HISS + one-dimensional multiphonon theory with HSE06 coupling run on ZnGaInO₄ (space group No. 10), indium monovacancy adjacent to a gallium-on-zinc antisite, cation-ordered structure, In site coordinated by 6 O, average distance 2.19 Å, total magnetic moment 2 μB for q = +2 and 1 μB for q = +1 (remark: the same atoms are lower as another defect; such values missed their lab check badly, and real capture can be far faster) finished: direct multiphonon capture cross-section at 300 K (hole capture at charge +1) = 4.4e-18 cm²
r²SCAN run on single interstitial Au atom in a-Al₂O₃, charge 0 e, most stable site in each amorphous cell, cell-averaged (remark: not checked against measurements; a learned potential made the glass) finished: solution energy (against bulk Au) = 2.89 eV, solution energy (against a free Au atom) = -0.54 eV
r2SCAN molecular dynamics run on W(100) without adsorbates, one impact of a neutral 25 eV He atom, normal impact, in-plane distance from the aim point 1.63 Å for outermost-layer W and 1.06 Å for W at depth 1.5 Å, sample at 0 K, depths referenced to the topmost host atom, negative outward (remark: one trajectory, not a mean) finished: kinetic energy of the slab (at 0.4 fs) = 0.00 eV, kinetic energy of the slab (at 2.3 fs) = 0.00 eV, kinetic energy of the slab (at 4.1 fs) = 0.00 eV, kinetic energy of the slab (at 6 fs) = 0.00 eV, kinetic energy of the slab (at 8 fs) = 0.00 eV, kinetic energy of the slab (at 10 fs) = 0.01 eV
PW6B95-D3(BJ)//ωB97X-D3(BJ) run on reactant complex of the gas-phase protolysis TaH3Cp2 + HI → TaH2Cp2I + H2, 2S+1 = 1 (remark: not checked against measurements) finished: enthalpy at 298 K relative to the separated reactants = -30.3 kJ/mol